HSE run on substitutional Si on the Hf site in the TiN(001)/m-HfO2(010)/TiN(001) MIM stack, O-rich by 3.7 per nm², 6-fold O-coordinated site in m-HfO2, 3.6 Å from the electrode's outermost plane at interface 1, 9.4×10¹³ cm⁻² (remark: one site in one model) finished: ΔN_Bader of the electrode due to the defect (positive for electrons gained) = 0.08, atoms-in-molecules (AIM) net charge on the silicon atom = 3.29 e